Relaxed structures from a DFT study of a Si vacancy near the interface of Al2O3 on 4H-SiC(0001)

They can include metastable forms and reference structures, such as a clean host or a free molecule. Learned potentials proposed many of the starting structures, and made any amorphous part.

A periodic cell (Al50C75H4O81Si74, charge -3, net moment 1 μB), relaxed in r2SCAN:
284
Lattice="11.0974 0 0 -0.4268 11.0892 0 0.2194 0.2714 24.2736" pbc="T T T"
C 8.164 0.782 0.113
C 10.315 3.067 0.212
C 7.301 3.733 0.197
C 4.269 4.426 0.163
C 6.47 6.643 0.209
C 0.422 8.192 0.199
C 5.568 9.614 0.171
C 0.042 0.076 0.285
C 5.162 1.506 0.304
C 3.415 7.506 0.274
C 8.661 8.897 0.258
C 2.572 10.466 0.271
C 2.199 2.325 0.368
C 1.281 5.225 0.367
C 9.449 5.966 0.414
Si 6.471 0.253 0.801
Si 8.594 2.509 0.785
Si 5.596 3.26 0.838
Si 4.726 6.179 0.764
Si 6.876 8.388 0.789
Si 0.447 1.828 0.881
Si 7.719 5.437 0.893
Si 1.691 7.005 0.866
Si 3.909 9.198 0.901
Si 0.86 9.885 0.878
Si 8.987 10.669 0.854
Si 3.479 1.062 0.975
Si 2.627 4.044 0.997
Si 10.696 4.729 1.047
Si 9.902 7.686 0.988
C 6.465 0.291 2.711
C 8.598 2.517 2.71
C 5.599 3.266 2.737
C 4.731 6.22 2.697
C 6.902 8.432 2.702
C 9.02 10.661 2.744
C 3.469 1.054 2.814
C 0.489 1.798 2.768
C 2.615 4.02 2.839
C 7.729 5.465 2.772
C 1.748 6.962 2.767
C 9.88 7.698 2.833
C 3.885 9.201 2.767
C 0.912 9.919 2.763
C 10.718 4.736 2.872
Si 1.754 0.552 3.421
Si 9.868 1.298 3.396
Si 6.891 2.025 3.364
Si 3.912 2.785 3.438
Si 8.996 4.233 3.43
Si 6.017 4.994 3.39
Si 3.046 5.755 3.421
Si 8.159 7.198 3.407
Si 5.182 7.945 3.363
Si 2.184 8.687 3.415
Si 10.3 9.434 3.419
Si 7.314 10.158 3.378
Si 4.343 10.907 3.415
Si 0.909 3.506 3.465
Si 0.061 6.473 3.465
C 1.766 0.555 5.3
C 9.879 1.303 5.283
C 6.892 2.036 5.256
C 3.911 2.779 5.311
C 0.921 3.509 5.332
C 9.017 4.253 5.301
C 6.027 5.004 5.278
C 3.053 5.744 5.306
C 0.07 6.473 5.332
C 8.168 7.212 5.285
C 5.183 7.954 5.262
C 2.195 8.688 5.296
C 10.311 9.437 5.292
C 7.319 10.165 5.261
C 4.336 10.91 5.287
Si 6.473 0.311 5.926
Si 3.481 1.046 5.938
Si 8.59 2.531 5.93
Si 5.628 3.275 5.926
Si 7.739 5.492 5.933
Si 4.761 6.24 5.94
Si 9.876 7.713 5.938
Si 6.891 8.448 5.925
Si 3.906 9.188 5.936
Si 0.918 9.919 5.947
Si 9.023 10.663 5.924
Si 0.487 1.781 5.953
Si 2.632 4.012 5.952
Si 10.729 4.744 5.956
Si 1.778 6.97 5.961
C 6.48 0.314 7.781
C 3.486 1.05 7.803
C 0.5 1.781 7.826
C 8.596 2.545 7.785
C 5.638 3.286 7.793
C 2.639 4.011 7.826
C 10.742 4.747 7.824
C 7.755 5.503 7.801
C 4.767 6.246 7.818
C 1.786 6.964 7.836
C 9.886 7.716 7.803
C 6.897 8.452 7.783
C 3.903 9.197 7.805
C 0.927 9.914 7.821
C 9.032 10.662 7.778
Si 5.218 1.541 8.439
Si 8.589 8.955 8.441
Si 8.18 0.812 8.476
Si 2.221 2.277 8.466
Si 10.299 3.009 8.456
Si 7.343 3.784 8.458
Si 4.358 4.51 8.453
Si 1.354 5.237 8.472
Si 9.46 5.998 8.452
Si 6.483 6.739 8.47
Si 3.496 7.487 8.492
Si 0.494 8.189 8.465
Si 5.623 9.687 8.5
Si 2.636 10.424 8.474
Si 10.731 11.136 8.464
C 8.324 0.86 10.237
C 5.089 1.693 10.245
C 10.325 3.036 10.325
C 4.358 4.522 10.335
C 9.484 6.014 10.318
C 6.502 6.707 10.345
C 8.595 8.957 10.31
C 5.585 9.544 10.274
C -0.324 11.108 10.344
C 2.221 2.29 10.371
C 7.372 3.808 10.363
C 1.36 5.224 10.37
C 3.461 7.473 10.394
C 0.5 8.169 10.355
C 2.634 10.434 10.38
Si 0.494 1.769 10.903
Si 8.595 2.476 10.882
Si 5.677 3.285 10.925
Si 2.66 4.015 10.942
Si 8.976 10.703 10.899
Si 3.541 1.073 10.982
Si 10.725 4.746 10.954
Si 7.804 5.546 11.026
Si 4.792 6.256 10.951
Si 1.777 6.935 10.975
Si 9.858 7.744 10.952
Si 6.861 8.489 10.975
Si 3.983 9.235 10.965
Si 0.94 9.883 10.979
H 0.539 1.723 12.379
H 4.757 6.208 12.444
O 10.614 4.697 12.544
O 8.554 2.494 12.571
O 5.66 3.32 12.588
O 2.796 4.039 12.631
O 9.724 7.896 12.612
O 6.902 8.298 12.582
O 3.969 9.433 12.608
O 0.875 9.626 12.63
O 9.108 10.733 12.553
O 3.725 1.198 12.665
O 8.004 5.713 12.661
O 1.819 6.861 12.652
O 6.431 0.729 12.979
Al 4.579 10.97 13.293
Al 4.134 3.022 13.536
Al 8.087 7.419 13.52
Al 9.381 4.032 13.625
Al 6.948 2.266 13.674
Al 10.105 9.427 13.676
Al 9.611 1.038 13.764
Al 1.828 8.418 13.775
Al 2.531 5.439 13.916
O 10.417 2.603 14.132
O 10.516 11.078 14.424
O 7.763 3.734 14.578
O 8.628 8.926 14.61
O 3.933 4.511 14.712
O 2.528 9.95 14.674
O 8.173 1.074 14.817
O 5.12 2.194 14.765
O 2.779 7.076 14.772
O 0.293 8.567 14.801
Al 1.105 11.052 14.893
O 2.038 1.642 15.022
O 1.284 4.537 14.996
O 9.776 5.187 15.046
Al 0.737 2.793 15.101
O 7.629 6.8 15.231
O 5.028 10.605 15.178
Al 7.975 5.108 15.671
Al 6.68 11.209 15.749
Al 0.129 5.469 15.979
Al 3.722 9.614 16.018
Al 4.699 1.322 16.196
Al 8.101 8.371 16.194
Al 4.435 4.341 16.38
Al 2.821 7.134 16.519
Al 0.319 8.563 16.611
O 0.531 10.596 16.632
O 10.916 2.366 16.657
O 0.95 6.84 16.719
O 6.206 4.376 16.774
O 4.508 8.004 16.78
O 6.344 1.333 16.937
O 7.291 9.982 16.884
O 2.273 8.825 16.951
O 3.38 11.102 17.047
O 4.016 2.746 17.14
O 9.644 8.424 17.172
O 8.867 5.052 17.309
O 3.25 5.509 17.284
Al 0.176 0.883 17.513
Al 6.799 2.92 17.65
O 0.314 4.659 17.643
Al 9.989 3.549 17.745
O 7.25 7.428 17.711
Al 1.862 10.406 17.88
O 8.475 2.608 18.086
Al 5.588 7.769 18.163
Al 8.616 6.47 18.331
O 1.759 1.077 18.384
Al 1.848 5.157 18.386
Al 3.221 2.076 18.539
O 9.598 11.217 18.536
O 0.521 9.053 18.66
Al 7.067 10.301 18.657
O 5.493 9.459 18.887
Al 9.845 9.057 18.975
O 2.341 3.533 19.192
O 10.547 2.643 19.278
Al 9.101 1.459 19.393
O 6.134 3.435 19.352
O 9.781 7.226 19.423
O 2.629 10.01 19.404
O 4.544 1.171 19.487
O 5.33 6.444 19.495
O 7.319 0.79 19.573
O 8.136 9.297 19.611
O 1.663 6.414 19.68
Al 4.261 10.459 19.656
O 8.104 5.499 19.751
Al 1.741 8.396 19.83
Al 6.445 5.093 19.906
Al 0.969 2.822 20.085
Al 5.897 2.02 20.427
O 3.349 8.109 20.595
Al 9.399 6.267 20.908
O 10.172 9.69 20.947
O 1.483 1.361 21.037
Al 4.409 6.876 21.028
O 9.582 1.136 21.2
O 0.67 4.161 21.189
Al 1.489 5.793 21.414
Al 8.487 9.174 21.402
O 4.495 10.305 21.424
Al 11.125 0.251 21.481
O 1.338 9.054 21.529
O 4.412 2.547 21.603
O 3.411 5.46 21.592
O 10.991 6.821 21.729
O 8.259 7.382 21.709
O 7.181 2.324 21.787
O 6.424 5.13 21.763
O 5.706 7.859 21.838
O 9.231 4.674 22.004
Al 3 9.326 22.022
O 7.244 10.34 21.977
Al 2.962 1.443 22.104
Al 8.233 0.927 22.378
Al 7.636 3.942 22.503
Al -0.032 8.499 22.53
Al 5.724 9.577 22.483
Al 3.933 4.056 22.607
Al 6.859 6.766 22.556
Al 10.831 4.198 22.727
O 2.736 10.962 23.014
O 0.368 0.345 23.132
O 3.518 8.058 23.121
O 9.348 9.13 23.113
O 2.59 2.817 23.164
O 1.22 5.258 23.211
H 5.355 1.77 23.484
H 9.723 6.287 23.601

A periodic cell (Al50C75H4O81Si74, charge -2), relaxed in r2SCAN:
284
Lattice="11.0974 0 0 -0.4268 11.0892 0 0.2194 0.2714 24.2736" pbc="T T T"
C 8.163 0.789 0.12
C 10.313 3.074 0.219
C 7.299 3.741 0.209
C 4.266 4.433 0.175
C 6.468 6.65 0.219
C 0.422 8.201 0.207
C 5.568 9.621 0.178
C 0.043 0.084 0.292
C 5.159 1.51 0.315
C 3.413 7.509 0.286
C 8.662 8.907 0.258
C 2.573 10.47 0.289
C 2.198 2.33 0.378
C 1.279 5.233 0.382
C 9.445 5.973 0.425
Si 6.469 0.258 0.812
Si 8.591 2.515 0.797
Si 5.593 3.264 0.849
Si 4.723 6.185 0.776
Si 6.875 8.394 0.798
Si 0.443 1.833 0.89
Si 7.715 5.445 0.908
Si 1.688 7.012 0.882
Si 3.908 9.201 0.914
Si 0.858 9.89 0.892
Si 8.985 10.675 0.862
Si 3.477 1.066 0.99
Si 2.623 4.049 1.009
Si 9.897 7.693 0.994
Si 10.691 4.735 1.059
C 6.454 0.29 2.725
C 8.586 2.517 2.723
C 5.588 3.265 2.748
C 4.72 6.223 2.71
C 6.889 8.434 2.716
C 3.459 1.051 2.829
C 0.477 1.798 2.778
C 2.604 4.019 2.849
C 7.718 5.471 2.788
C 1.735 6.964 2.784
C 9.863 7.701 2.845
C 3.877 9.199 2.783
C 0.902 9.918 2.779
C 9.007 10.661 2.756
C 10.704 4.736 2.884
Si 1.74 0.552 3.431
Si 9.854 1.297 3.407
Si 6.878 2.022 3.377
Si 3.899 2.782 3.448
Si 8.98 4.233 3.441
Si 6.004 4.993 3.397
Si 3.033 5.752 3.432
Si 8.14 7.206 3.429
Si 5.171 7.945 3.382
Si 2.177 8.689 3.434
Si 10.286 9.434 3.432
Si 7.299 10.156 3.396
Si 4.331 10.904 3.433
Si 0.896 3.505 3.474
Si 0.043 6.474 3.475
C 1.743 0.549 5.308
C 9.856 1.296 5.297
C 6.87 2.026 5.272
C 3.89 2.768 5.32
C 0.899 3.503 5.342
C 8.991 4.249 5.315
C 6.008 4.999 5.282
C 3.032 5.734 5.319
C 0.04 6.47 5.341
C 8.134 7.221 5.322
C 5.163 7.948 5.291
C 2.184 8.685 5.323
C 10.289 9.432 5.307
C 7.293 10.159 5.288
C 4.316 10.901 5.31
Si 3.455 1.036 5.95
Si 8.565 2.522 5.939
Si 5.606 3.269 5.93
Si 7.713 5.49 5.944
Si 4.743 6.225 5.946
Si 8.998 10.655 5.941
Si 6.448 0.304 5.954
Si 0.465 1.775 5.962
Si 2.612 3.997 5.962
Si 10.704 4.737 5.961
Si 1.75 6.959 5.96
Si 9.85 7.711 5.954
Si 6.851 8.458 5.979
Si 3.898 9.183 5.973
Si 0.897 9.913 5.955
C 6.443 0.327 7.817
C 3.45 1.024 7.807
C 0.47 1.77 7.835
C 8.566 2.533 7.797
C 5.614 3.284 7.784
C 2.615 3.984 7.838
C 10.709 4.733 7.83
C 7.723 5.503 7.817
C 4.743 6.221 7.826
C 1.746 6.942 7.829
C 9.849 7.708 7.825
C 0.897 9.898 7.829
C 8.995 10.646 7.8
C 6.832 8.472 7.886
C 3.897 9.181 7.875
Si 8.146 0.804 8.496
Si 5.163 1.563 8.47
Si 2.196 2.248 8.489
Si 10.266 2.994 8.459
Si 7.306 3.775 8.454
Si 4.333 4.481 8.466
Si 1.325 5.206 8.465
Si 9.431 5.984 8.461
Si 6.446 6.723 8.495
Si 3.454 7.437 8.46
Si 0.463 8.174 8.468
Si 8.556 8.942 8.48
Si 2.601 10.408 8.482
Si 10.699 11.125 8.459
Si 5.582 9.772 8.624
C 5.042 1.689 10.214
C 8.266 0.819 10.266
C 10.265 3.007 10.332
C 9.454 5.992 10.332
C 3.396 7.362 10.331
C 10.732 11.09 10.331
C 2.171 2.233 10.404
C 7.321 3.796 10.356
C 4.328 4.503 10.358
C 1.323 5.165 10.355
C 6.455 6.695 10.385
C 0.474 8.146 10.366
C 8.555 8.929 10.357
C 2.6 10.39 10.388
C 5.481 9.589 10.685
Si 3.575 1.041 10.947
Si 0.441 1.747 10.907
Si 8.529 2.458 10.869
Si 5.622 3.216 10.876
Si 2.633 3.958 10.94
Si 10.699 4.708 10.944
Si 8.951 10.688 10.891
Si 7.786 5.506 11.039
Si 4.738 6.204 10.961
Si 1.715 6.86 10.963
Si 9.843 7.717 10.968
Si 3.758 9.036 10.971
Si 0.888 9.884 10.961
Si 6.867 8.402 11.09
O 5.345 10.583 11.793
H 0.427 1.686 12.39
O 10.653 4.676 12.539
H 4.68 6.209 12.457
O 9.08 10.731 12.546
O 8.45 2.521 12.567
O 5.66 3.183 12.581
O 2.792 3.968 12.634
O 1.769 6.778 12.634
O 9.753 7.871 12.633
O 3.492 8.97 12.624
O 0.81 9.695 12.622
O 3.756 1.091 12.669
O 8.063 5.624 12.693
O 6.929 8.197 12.682
Al 4.205 10.566 13.222
Al 4.08 2.882 13.521
Al 9.364 4.155 13.609
Al 8.177 7.392 13.58
Al 1.958 8.412 13.641
Al 9.553 1.082 13.689
Al 10.147 9.467 13.652
Al 6.946 2.521 13.777
Al 2.547 5.387 13.893
O 10.3 2.649 14.167
O 10.451 11.149 14.435
O 7.886 1.029 14.483
O 8.711 8.92 14.623
O 2.682 10.092 14.56
O 5.239 2.059 14.661
O 7.785 3.814 14.658
O 3.947 4.396 14.716
O 2.843 7.04 14.723
O 0.438 8.724 14.769
Al 1.088 11.028 14.804
O 2.03 1.651 14.887
O 5.145 10.426 14.941
Al 0.706 2.784 15.041
O 1.282 4.525 14.972
O 9.791 5.282 15.04
O 7.645 6.833 15.267
Al 8.017 5.175 15.744
Al 6.642 11.163 15.67
Al 0.168 5.492 15.964
Al 3.818 9.612 15.953
Al 4.731 1.406 16.195
Al 8.15 8.403 16.208
Al 4.449 4.397 16.395
Al 2.85 7.158 16.467
O 10.972 2.385 16.647
Al 0.373 8.613 16.581
O 0.603 10.642 16.586
O 0.984 6.885 16.659
O 6.223 4.383 16.787
O 4.553 8.007 16.769
O 2.331 8.873 16.831
O 7.329 10.025 16.844
O 6.393 1.345 16.864
O 3.511 11.104 16.951
O 4.045 2.777 17.126
O 9.697 8.466 17.161
O 8.914 5.08 17.334
O 3.269 5.54 17.271
Al 0.255 0.906 17.503
O 0.355 4.697 17.631
Al 6.841 2.923 17.662
Al 10.047 3.567 17.747
O 7.294 7.462 17.723
Al 1.963 10.435 17.799
O 8.528 2.619 18.055
Al 5.622 7.783 18.169
O 1.863 1.084 18.334
Al 1.879 5.186 18.397
Al 8.653 6.502 18.358
O 9.677 11.239 18.525
Al 3.271 2.123 18.565
O 0.583 9.068 18.612
Al 7.108 10.325 18.636
O 5.542 9.478 18.875
Al 9.904 9.091 18.969
O 2.369 3.559 19.199
O 10.6 2.659 19.266
O 2.709 9.994 19.315
Al 9.152 1.468 19.381
O 6.168 3.452 19.351
O 9.821 7.259 19.433
O 7.364 0.817 19.53
O 4.596 1.188 19.464
O 5.353 6.462 19.497
O 8.184 9.333 19.589
O 1.691 6.44 19.68
Al 4.312 10.47 19.66
O 8.132 5.526 19.76
Al 1.78 8.433 19.819
Al 6.473 5.115 19.919
Al 0.998 2.857 20.113
Al 5.918 2.047 20.443
O 3.369 8.131 20.611
Al 9.426 6.297 20.924
O 10.199 9.708 20.94
O 1.511 1.374 21.026
Al 4.425 6.891 21.041
O 9.607 1.153 21.192
O 0.681 4.194 21.196
Al 1.507 5.825 21.428
Al 8.508 9.198 21.391
O 4.508 10.327 21.427
Al 11.15 0.267 21.483
O 1.361 9.109 21.511
O 4.417 2.557 21.598
O 3.424 5.472 21.595
O 11.02 6.855 21.735
O 8.27 7.408 21.704
O 7.201 2.34 21.786
O 6.443 5.15 21.767
O 5.718 7.881 21.848
O 9.245 4.7 22.013
Al 3.019 9.336 22.044
O 7.257 10.364 21.96
Al 2.975 1.446 22.123
Al 8.256 0.944 22.383
Al 7.651 3.961 22.517
Al -0.009 8.534 22.532
Al 5.745 9.6 22.489
Al 3.934 4.068 22.619
Al 6.875 6.788 22.567
Al 10.841 4.217 22.742
O 2.753 10.966 23.03
O 0.386 0.358 23.137
O 3.508 8.048 23.131
O 9.358 9.156 23.111
O 2.596 2.822 23.172
O 1.229 5.271 23.222
H 5.353 1.771 23.494
H 9.717 6.294 23.611

A periodic cell (Al50C75H4O81Si74, charge -2), relaxed in r2SCAN:
284
Lattice="11.0974 0 0 -0.4268 11.0892 0 0.2194 0.2714 24.2736" pbc="T T T"
C 8.175 0.773 0.119
C 10.325 3.055 0.207
C 7.313 3.724 0.201
C 4.28 4.415 0.167
C 6.484 6.634 0.215
C 0.436 8.179 0.209
C 5.583 9.606 0.169
C 0.054 0.065 0.288
C 5.173 1.492 0.304
C 3.429 7.49 0.26
C 8.678 8.889 0.254
C 2.584 10.453 0.273
C 2.211 2.312 0.371
C 1.293 5.212 0.371
C 9.46 5.955 0.414
Si 6.482 0.241 0.806
Si 8.605 2.497 0.789
Si 5.607 3.245 0.838
Si 4.739 6.167 0.762
Si 6.89 8.378 0.788
Si 0.457 1.815 0.882
Si 7.731 5.426 0.897
Si 1.706 6.99 0.866
Si 3.922 9.183 0.894
Si 0.872 9.874 0.883
Si 8.999 10.658 0.857
Si 3.491 1.048 0.977
Si 2.638 4.03 1.001
Si 10.706 4.715 1.045
Si 9.912 7.673 0.99
C 6.472 0.27 2.715
C 8.603 2.497 2.713
C 5.607 3.242 2.737
C 4.741 6.202 2.693
C 6.91 8.414 2.703
C 9.027 10.641 2.748
C 3.477 1.034 2.815
C 0.496 1.779 2.768
C 2.625 4 2.839
C 7.739 5.448 2.773
C 1.757 6.943 2.764
C 9.886 7.682 2.834
C 3.893 9.18 2.762
C 0.92 9.902 2.765
C 10.724 4.716 2.868
Si 1.762 0.534 3.421
Si 9.873 1.278 3.393
Si 6.896 1.999 3.368
Si 3.92 2.762 3.437
Si 9.002 4.21 3.426
Si 6.026 4.97 3.383
Si 3.055 5.735 3.415
Si 8.165 7.18 3.409
Si 5.19 7.925 3.36
Si 2.191 8.669 3.41
Si 10.308 9.416 3.422
Si 7.319 10.137 3.382
Si 4.348 10.886 3.416
Si 0.917 3.487 3.459
Si 0.066 6.454 3.458
C 1.77 0.532 5.3
C 9.88 1.275 5.279
C 6.891 1.996 5.266
C 3.915 2.75 5.309
C 0.926 3.486 5.324
C 9.02 4.221 5.297
C 6.037 4.969 5.267
C 3.06 5.721 5.297
C 0.07 6.448 5.321
C 8.172 7.187 5.292
C 5.186 7.927 5.262
C 2.196 8.667 5.29
C 10.318 9.415 5.299
C 7.318 10.136 5.271
C 4.334 10.882 5.29
Si 6.464 0.271 5.944
Si 3.481 1.019 5.947
Si 0.488 1.758 5.939
Si 8.589 2.497 5.923
Si 5.63 3.241 5.924
Si 2.64 3.989 5.939
Si 10.733 4.718 5.94
Si 7.746 5.46 5.922
Si 4.774 6.203 5.922
Si 1.777 6.946 5.942
Si 9.884 7.689 5.936
Si 6.889 8.418 5.927
Si 3.9 9.161 5.93
Si 9.024 10.636 5.922
Si 0.929 9.899 5.954
C 6.449 0.255 7.822
C 3.477 1.02 7.814
C 0.492 1.759 7.806
C 8.587 2.5 7.783
C 5.641 3.245 7.788
C 2.647 3.988 7.809
C 10.743 4.718 7.808
C 7.769 5.463 7.794
C 4.789 6.195 7.792
C 1.781 6.939 7.806
C 9.893 7.691 7.808
C 6.889 8.409 7.801
C 3.882 9.152 7.805
C 0.941 9.897 7.837
C 9.026 10.629 7.779
Si 2.205 2.265 8.448
Si 10.294 2.984 8.428
Si 7.335 3.747 8.439
Si 4.367 4.468 8.449
Si 1.361 5.217 8.439
Si 9.472 5.969 8.439
Si 3.505 7.419 8.449
Si 8.589 8.918 8.436
Si 10.732 11.116 8.445
Si 8.159 0.761 8.467
Si 5.191 1.517 8.484
Si 6.493 6.679 8.457
Si 0.51 8.171 8.464
Si 5.576 9.604 8.498
Si 2.652 10.402 8.527
C 8.27 0.802 10.243
C 5.067 1.659 10.264
C 2.151 2.325 10.337
C 10.29 3.018 10.298
C 4.37 4.472 10.348
C 1.362 5.226 10.32
C 9.506 5.992 10.313
C 6.536 6.618 10.343
C 3.506 7.279 10.277
C 8.583 8.919 10.315
C 5.434 9.242 10.306
C 10.754 11.103 10.317
C 7.355 3.769 10.354
C 0.528 8.177 10.365
C 2.645 10.491 10.459
Si 8.574 2.445 10.818
Si 0.456 1.767 10.879
Si 5.661 3.203 10.899
Si 2.64 4.028 10.907
Si 10.753 4.726 10.916
Si 4.816 6.202 10.944
Si 8.971 10.675 10.866
Si 3.486 1.168 10.951
Si 7.851 5.48 11.014
Si 1.804 6.927 10.974
Si 9.889 7.723 10.952
Si 6.885 8.354 10.997
Si 0.94 9.913 10.978
Si 4.074 9.651 11.446
H 0.448 1.722 12.366
H 4.786 6.176 12.436
O 8.497 2.479 12.515
O 10.705 4.668 12.512
O 3.304 8.721 12.541
O 4.842 10.691 12.471
O 9.074 10.745 12.523
O 3.443 1.445 12.636
O 5.685 3.156 12.642
O 2.78 4.106 12.603
O 1.674 6.726 12.641
O 9.76 7.89 12.619
O 6.939 8.2 12.599
O 0.76 9.733 12.632
O 8.12 5.607 12.676
Al 4.007 3.028 13.504
Al 9.406 4.248 13.599
Al 8.166 7.428 13.554
Al 1.931 8.373 13.58
Al 10.128 9.506 13.62
Al 4.364 0.244 13.749
Al 9.542 1.105 13.666
Al 7.087 2.558 13.662
Al 2.457 5.434 13.883
O 10.256 2.688 14.163
O 7.842 1.069 14.469
O 10.356 11.159 14.473
O 4.843 1.826 14.62
O 7.781 3.848 14.628
O 8.711 8.924 14.609
O 3.922 4.421 14.727
O 2.773 7.048 14.738
O 2.708 10.302 14.655
O 0.481 8.858 14.79
Al 0.979 10.992 14.887
O 1.88 1.615 14.998
O 1.241 4.531 14.996
O 9.778 5.349 15.025
Al 0.633 2.797 15.082
O 7.607 6.867 15.237
O 5.096 10.64 15.361
Al 7.985 5.216 15.724
Al 7.122 0.186 15.783
Al 0.138 5.512 15.992
Al 3.772 9.675 16.101
Al 8.135 8.435 16.201
Al 4.744 1.324 16.301
Al 4.408 4.414 16.413
Al 2.804 7.184 16.477
Al 0.339 8.645 16.602
O 10.861 2.427 16.67
O 0.934 6.924 16.651
O 0.509 10.65 16.669
O 6.197 4.452 16.772
O 4.493 8.026 16.814
O 6.424 1.498 16.873
O 2.282 8.912 16.872
O 7.399 10.094 16.887
O 4.057 2.783 17.136
O 9.671 8.459 17.177
O 3.41 11.155 17.169
O 8.895 5.124 17.31
O 3.227 5.556 17.273
Al 0.171 0.956 17.532
Al 6.822 3.038 17.701
O 0.334 4.727 17.66
O 7.265 7.496 17.706
Al 10.01 3.615 17.793
Al 1.848 10.452 17.913
O 8.487 2.705 18.143
Al 5.596 7.803 18.188
Al 8.637 6.546 18.346
O 1.758 1.135 18.4
Al 1.874 5.174 18.424
Al 3.249 2.096 18.541
O 9.6 11.269 18.55
O 0.561 9.074 18.649
Al 7.121 10.339 18.677
O 5.524 9.516 18.858
Al 9.884 9.093 19.003
O 2.377 3.558 19.193
O 10.585 2.672 19.282
Al 9.117 1.51 19.421
O 6.133 3.492 19.373
O 9.819 7.262 19.438
O 2.635 10.043 19.424
O 4.577 1.209 19.487
O 5.346 6.483 19.512
O 7.343 0.831 19.559
O 8.162 9.305 19.615
O 8.12 5.545 19.741
O 1.683 6.44 19.695
Al 4.277 10.49 19.652
Al 1.762 8.412 19.848
Al 6.464 5.145 19.939
Al 1.01 2.826 20.091
Al 5.906 2.06 20.449
O 3.386 8.141 20.576
Al 9.424 6.285 20.918
O 10.195 9.725 20.921
O 1.508 1.367 21.044
Al 4.42 6.905 21.067
O 9.603 1.175 21.214
O 0.697 4.17 21.185
Al 1.506 5.803 21.433
Al 8.519 9.189 21.41
O 4.52 10.328 21.42
Al 11.141 0.273 21.488
O 1.357 9.044 21.539
O 4.424 2.56 21.61
O 3.426 5.473 21.598
O 11.012 6.825 21.741
O 8.282 7.398 21.713
O 7.199 2.342 21.788
O 6.453 5.156 21.776
O 5.735 7.884 21.846
O 9.251 4.68 21.994
Al 3.024 9.337 22.023
O 7.273 10.362 21.969
Al 2.981 1.442 22.117
Al 8.252 0.946 22.39
Al 7.657 3.956 22.514
Al 5.754 9.602 22.48
Al 3.935 4.062 22.617
Al 6.885 6.788 22.569
Al 0 8.49 22.558
Al 10.848 4.19 22.724
O 2.753 10.956 23.015
O 0.389 0.336 23.136
O 3.524 8.032 23.099
O 9.38 9.138 23.107
O 2.597 2.815 23.168
O 1.236 5.248 23.213
H 5.369 1.753 23.484
H 9.732 6.276 23.601
